DFT results

Crystal	Symmetry	Case	Method	Remark	Result
La2Ir2AlGa2	Cm	-	optB88-vdW	-	ΔEf -0.7 eV atom⁻¹
CoRh3As4P4	P1	-	WC	-	direction-averaged hole mass mh (harmonic mean) 0.236 m0
SnTe3	P4/nmm	-	PET-OMAD-S (machine-learned potential)	-	ΔEf -0.1 eV atom⁻¹
MoSCl3	P-1	P_{S}, 1 out of 8	r2SCAN+rVV10	doubtful: it includes the strain energy of another functional's geometry	ΔE_sub 0.7 eV